Q: What does PET-OMAD-S (machine-learned potential) give for cubic As3 B4 Sb1 in P4̄3m, no. 215?
A: The bulk modulus B_0 is 122 GPa.

Q: What does MACE-MPA-0 (machine-learned potential) give for the neutral point defect v_{In} in rhombohedral In1 O3 Sc1 in R32, no. 155 (40-atom host supercell, chemical potentials taken from the elemental phases)?
A: The formation enthalpy is 7.31 eV.

Task: estimate the WC result for cubic Cl6 Cs3 Ga1 in Fm3̄m, no. 225.
Answer: enthalpy of formation -1.95 eV/atom

Q: What does GGA-PBE give for the neutral point defect v_{O} (site 3 of 6) in orthorhombic Hf3 O8 Zr1 in Pmm2, no. 25 (cell size N_atoms = 24)?
A: The computed max. energy gap near E_F is 2.610 eV and the computed E_gap (HOMO-LUMO) is 1.127 eV.

Task: estimate the LDA result for the neutral point defect Te_{S} (site 1 of 2) in trigonal Ga4 S2 Se1 Te1 in P3m1, no. 156 (32-atom host supercell, chemical potentials taken from the elemental phases) (remark: doubtful: it includes the strain energy of another functional's geometry).
Answer: formation enthalpy 0.76 eV

Q: What does GGA-PBEsol give for a neutral K vacancy in K2S in Fm-3m (24-atom cell)?
A: The total magnetic moment per cell is 1 Bohr magnetons and the largest atomic spin magnetic moment is 0.101 Bohr magnetons.

Q: What does LDA give for the (001) surface of MoSi2-type Ti2Zn in I4/mmm (10.7 Å film) (remark: doubtful: it includes the strain energy of another functional's geometry)?
A: The γ_surf is 2.63 J/m2.

Q: What does GGA-PBEsol give for the (11-20) surface of HfTaC2 in R-3m (6.4 Å film)?
A: The work function φ is 3.83 eV.

Q: What does LAK give for the neutral point defect Cᵢ in hexagonal molybdenum mononitride in P6₃/mmc, no. 194 (32-atom simulation cell, N-rich chemical potentials) (remark: doubtful: it includes the strain energy of another functional's geometry)?
A: The formation enthalpy is 4.66 eV.

Q: What does GGA-PBEsol give for a (112̄0) slab of CuPt-type InAlP₂ (4.0 Å thick)?
A: The average nearest-neighbour interatomic distance is 2.352 Å, the film thickness measured between the outermost atomic centers is 2.639 Å and the shortest interatomic distance is 2.297 Å.

Task: estimate the rVV10 result for a sheet of 2H-WTe2 in P63/mmc (3 layers).
Answer: energy of cleavage 0.47 J/m2

Q: What does GGA-PBEsol give for Ag2In3 in P-3m1 (remark: without LO-TO splitting)?
A: The highest optical phonon frequency at Γ is 138 cm-1.